{"compound": "GaMnB", "space_group": "No. 65", "system": "(110) face, 11.1 Å thick film", "method": "HISS", "remark": "doubtful: it includes the strain energy of another functional's geometry", "surface formation energy [J m⁻²]": -0.85}